Computed values

cubic BiRbO₃ (Fd3̄m); DFT (r2SCAN); average volume per atom 17 Å^3/atom